Simulation summary

Crystal; Space group; Method; Remark; Formation energy [eV per atom]
Ti3Cu2; I4/mmm; HSE06 hybrid DFT; doubtful: it includes the strain energy of another functional's geometry; -0.04
V3NbB4; Cm, no. 8; AM05; doubtful: it includes the strain energy of another functional's geometry; -0.86
Ni2RuW; I4/mmm, no. 139; r2SCAN meta-GGA; -; 0.02
CaRb2Br4; C2/m, no. 12; HSE06 hybrid DFT; -; -2.08